Simulation summary

According to r2SCAN meta-GGA, K2PdC2 (P-3m1) has an energy of formation of -0.1 eV per atom.